* Mo(110), with half a layer of O in threefold hollows (2×1), surface Mo atom (bonded to O and 10 Mo, and to Cl of the adsorbate; 1.1 Å below the adsorbate-free surface's top heavy atom; one of 3 alike) beside the adsorbed product of the step HfCl4 → HfCl3* + Cl*, coverage 0.89 per nm²: RPBE ΔSCF on r2SCAN+rVV10 geometries (remark: its lab check passed, but had no case like this; the product may have lower forms) molybdenum 3d5/2 electron binding energy below the Fermi level after calibration against a single experimental peak 228.05 eV, Mo 3d5/2 core-level shift with respect to the substrate line 0.16 eV
* amorphous 5:1:3 indium-gallium-zinc oxide, Ga atom (bonded to 5 O; to 4 O without the defect; 3.51 Å from the defect) at interstitial H (charge -1; as a hydroxyl; nearest metals In at 2.5 Å, In at 2.6 Å, In at 2.6 Å, In at 2.7 Å and Zn at 3.4 Å): r²SCAN (remark: such values missed their lab check; a learned potential made the glass; it may ionize in a larger cell; metals trap two of the electrons, and in HSE06 such forms are almost never as stable as charge +1; includes a lasting rearrangement of the glass) ⁷¹Ga quadrupolar coupling constant C_Q -7.9 MHz, quadrupole asymmetry parameter η 0.76
* methylated amorphous SiO2 with 2.8 × 10¹⁴ Si-CH3/cm² and 1.4 × 10¹⁴ OH/cm² (SiOCH model), full inhibitor layer of bis(dimethylamino)dimethylsilane (bound by SiMe2(NMe2)2 + H* → SiC4H12N* + C2H7N), surface cell area 1.45 nm², 0.7 molecules nm⁻²: r2SCAN+rVV10 (remark: another form might fill its gaps; one patch of a glass that a learned potential made; the slab may have a lower form) mean silicon-oxygen bond length to the surface 1.64 Å, average Bader partial charge of the largest surface-bound fragment of a molecule 0.87 e, change in the cell's dipole moment from the uninhibited surface (positive if its positive end points outward) 0.16 e Å
* clean Si(100)-p(2×2) with buckled dimers, Br atom (bonded to Si of the surface) of reacted TiBr4 (split into Br3Ti (on Si) and Br (on Si)), adsorbed at an areal density of 0.85/nm²: r2SCAN on r2SCAN+rVV10 geometries (remark: other products may be lower) initial-state Bader charge of Br (no core hole) -0.69 e, atoms-in-molecules (AIM) charge on Br with the core vacancy present and its charge counted 0.02 e, change in adsorbate Bader electron population from the ground state to the core-hole state (overestimates electron transfer) 0.18
* Sb-doped layered hexagonal GaN (8.33% of cation sites, layers held flat), zero pressure, one Ga44Sb4N48 SQS: r2SCAN+rVV10 (remark: not checked against measurements) unit-cell parameter a 3.365 Å, lattice constant c 4.737 Å
* reaction AlCpCl2* → AlCl2* + (Cp)* on Al-terminated γ-TiAl(110): harmonic transition-state theory on optB88-vdW//rev-vdW-DF2 (remark: the same calculation in rev-vdW-DF2 missed its lab check on barriers) log10 of the forward rate constant in s⁻¹ at 200 °C 8.9, log10 of the forward rate constant in s⁻¹ at 300 °C 9.6, log10 of the forward rate constant in s⁻¹ at 400 °C 10.1, log10 of the reverse rate constant in s⁻¹ at 300 °C, per site at unit coverages 10.0, log10 of the reactive uptake coefficient per gas-surface collision at T = 300 °C 0.0
* amorphous InGaZnO4 (cooled at 270 K/ps), Ga atom (bonded to 5 O at 1.87 to 2.21 Å), defect-free, quenched sample 4: LAK on r2SCAN geometries (remark: such values missed their lab check; a learned potential made the glass) ⁷¹Ga quadrupolar coupling constant C_Q -24.4 MHz
* solid Ni(C4H11NO)(acac)2 (C4H11NO has SMILES CN(C)CCO), molecular crystal, space group P-1, Z = 2 in the primitive cell: r2SCAN+rVV10//rev-vdW-DF2 (remark: the same calculation in rev-vdW-DF2 missed its lab check on differences between like compounds) electronic sublimation energy (no vibrational corrections) 161.6 kJ mol⁻¹, sublimation enthalpy ΔH_sub at 298 K 156.6 kJ mol⁻¹
* β-Si3N4 in P63/m, H_i-P_Si associate, energetically preferred configuration in each charge state: HSE (remark: the pair may not be bound; not checked against measurements) change in defect formation energy at -1.5% volumetric strain under hydrostatic deformation, charge state +2, Fermi level at the VBM -14 meV, change in defect formation energy at +1.5% volumetric strain under hydrostatic deformation, charge state +2, Fermi level at the VBM 12 meV, change in defect formation energy at -2% biaxial strain in the (001) plane for charge state +2, with the Fermi level at the VBM 34 meV, change in defect formation energy at +2% biaxial strain in the (001) plane for charge state +2, with the Fermi level at the VBM -67 meV, ΔE_form (-1% strain, uniaxial stress ∥ [100], q = +2, E_F at VBM, most stable orientation) 2 meV, ΔE_form (+1% strain, uniaxial stress ∥ [100], q = +2, E_F at VBM, most stable orientation) -16 meV
* L12 Rh3Sc, DFT-r2SCAN optimised crystal structure: HSE06 + Boltzmann transport with a constant mean free path (remark: the same calculation in r2SCAN missed its lab check; the mean Hall coefficient's sign depends on the scattering that is assumed) low-field Hall coefficient R_0 at T = 295 K 0.113 ×10⁻¹⁰ m³/C
* amorphous HfO2 film surface with an areal OH density of 6.7/nm², reaction Hf(NEtMe)4 → HfC12H32N4(H)* (in which the surface's O-H bond parts, with what it took from the surface in brackets; Hf(NEtMe)4 = tetrakis(ethylmethylamido)hafnium) at a full inhibitor layer of butylphosphonic acid (bound by BuPO3H2 + OH* → PC4H10O3* + H2O; 3.3 per nm²), less one molecule per cell,, slab cell with a surface area of 1.19 nm²: ωB97M-V//r2SCAN+rVV10 (remark: not checked against measurements; from a constrained structure, not a true saddle; one patch of a glass that a learned potential made) E_TS − E(separated reactants) -1.55 eV, inhibitor-induced shift in transition-state energy (inhibited minus uninhibited surface, each at its best site) 0.10 eV
* 4H-SiC, H_i-Vac_Si associate, 4H polytype, charge -2, spin 1/2, on the quasi-cubic site of Si, about C1 symmetry, nucleus: C with 4 Si at 1.87 to 1.90 Å, 2.91 Å from the atom with the most spin: HSE ¹³C hyperfine tensor eigenvalue with the smallest absolute value 12.2 MHz, principal ¹³C hyperfine coupling constant of intermediate magnitude 12.3 MHz, largest-magnitude principal value of the ¹³C hyperfine tensor 25.5 MHz, core polarisation term of the ¹³C isotropic HFCC -4.41 MHz
* gaseous SbHMe, name: hydrido(methyl)antimony: ωB97X-D3(BJ) Sb–H distance (center to ligand) 1.707 Å, r(Sb-C) 2.151 Å, angle between the Sb–C and Sb–H bonds 93 °
* (100) facet of TiN, N/Ti-terminated, with adsorbed CO, lateral cell area: 1.07 nm²: rev-vdW-DF2 (remark: at best metastable in rev-vdW-DF2; a forced packing, past saturation) electron work function at a surface coverage of 15.8 nm⁻² 6.11 eV, Bader net charge per adsorbed species (mean) at 15.8/nm² -0.14 e
* SiOₓ glass (x = 1.5, simulated as Si44O66), reaction Si-Si + H2O → Si-OH + H-Si of one molecule with one Si-Si bond, at one 2.33 Å bond picked as typical, with the attacked Si bonded to 3 O and 1 Si, and the leaving Si to 1 O and 3 Si at angles of 104°, 108° and 114° to the bond, with the molecule beside it, before it reacts: r2SCAN+rVV10 (remark: the glass is a bond-switching model) distance d between the Si at the site of attack and the leaving Si 2.32 Å, Si(attacked)–O(molecule) distance 2.84 Å, distance between the O of the molecule and the transferred H 0.97 Å, d(Si_leaving–H_transferred) 3.12 Å
* the reaction Al(iPr-amd)(C2H5)2* → Al(C2H5)2* + iPr-amd* on Al-terminated θ-CuAl2(001), iPr-amd: N,N'-diisopropylacetamidinate: RPBE//rev-vdW-DF2 (remark: the saddle has no imaginary mode on a rigid slab; DFT didn't follow the whole path) apparent activation energy relative to the gas-phase reactant 2.26 eV
* freestanding ZrO2 membrane with (110) faces and 8 cation layers, derived from the polar oIII polymorph (Pca2_1), polar axis [001], H2O-covered surfaces (3 H2O/37 Å² each): r2SCAN+rVV10 (remark: not checked against measurements; sensitive to the arrangement of H) magnitude of the vacuum-level step across the film 0.01 eV, IE shift vs. bare film (from bulk E_v, avg. of both faces) -0.24 eV
* TaN(001)–amorphous Al2O3–TaN(001) junction with O added at an areal density of 4.8 nm⁻², added O atom (bonded to 4 Ta at 2.02 to 2.05 Å; 3.3 Å into the electrode from the electrode's outer plane) at interstitial O (3.3 Å into the electrode from the electrode's outer plane) in a stack: r2SCAN ΔSCF (remark: atoms' shifts narrowly missed their lab check; one small model of the interface; the stack has a lower, rebuilt form; includes a wider rearrangement of the stack) O 1s CEBE (zero at E_F, scale calibrated to one measured line) 531.26 eV
* aqueous cleavage of the Ge-O bond of Ge(OH)2F-OSiH3 (a cluster model of SiGe's oxide) by H2O2 (keeping its O-O bond), associative attack at 1 molar etchant, with 3 more water molecules included explicitly: PBE0-D3(BJ)/SMD//B3LYP-D4 (remark: this method missed its lab check) activation free energy at 25 °C (largest rise from the reactants or any earlier minimum) 49.5 kJ mol⁻¹, per-bond log10 TST rate (rate in s⁻¹) for 1 M etchant at T = 25 °C 4.1
* SiF4 + SiH2Cl2 → SiClF3 + SiH2ClF ligand-exchange transition state in the gas phase, on the S = 0 spin surface: ωB97X-D3(BJ) absolute value of the imaginary frequency 184 cm⁻¹, net charge of the first reactant fragment from Hirshfeld population analysis -0.15 e
* AB-type thermal ALD process for Rh on Rh(111) (A = Rh(C2H4)2(acac), B = H2), doses: 10 Pa for 2 s then 100 Pa for 10 s, with 5 s purges, acac: acetylacetonate: a mean-field microkinetic model on RPBE//rev-vdW-DF2 (worse than guessing on published processes) (remark: this model missed its lab check; the model has no sink for the precursor's carbon, so any that stays limits growth; no growth of Rh; that may be false, as this functional puts deposition too far uphill) net Rh deposition per ALD cycle at 100 °C 0.00 atoms/nm², net Rh deposition per ALD cycle at 200 °C 0.00 atoms/nm², net Rh deposition per ALD cycle at 300 °C 0.00 atoms/nm², net Rh deposition per ALD cycle at 400 °C 0.00 atoms/nm²
* an O vacancy near the interface of amorphous SiO2 on amorphous InGaZnO4 (model 2), 2.1 Å into the amorphous InGaZnO4 from interface 2, total charge +1, reaction: H in the O vacancy → the vacancy + H on a nearby anion: HSE (remark: one path at one site in one model; an end point may not be fully relaxed; may include a change elsewhere in the stack; the path dips below its start; the reactants have a lower arrangement; not checked against measurements) E_a (forward) 0.95 eV
* gaseous WO2(OiPr)2, name: diisopropoxodioxotungsten: ωB97M-V without VV10//ωB97X-D3(BJ) dipole moment μ 2.70 D
* gas-phase reaction InH3(CO) → InH3 + CO: a collision-limit estimate on r2SCAN-D4//PBE0-D3(BJ) (remark: not checked against measurements) upper limit of log10 k∞ (k∞ in s⁻¹) at 200 °C 12.4, upper limit of log10 k∞ (k∞ in s⁻¹) at 300 °C 13.0